* Sr<sub>4</sub>ZnIn(1 1 0) surface (P4/mmm), thickness t = 5.6 Å: SOGGA (remark: doubtful: it includes the strain energy of another functional's geometry) surface formation energy 0.50 J m-2
* ordered MnCoSi<sub>0.5</sub>Ge<sub>0.5</sub>(11-20) surface (P-6m2), thickness t = 7.9 Å: vdW-DF2 (remark: doubtful: it includes the strain energy of another functional's geometry) surface formation energy 1.11 J m-2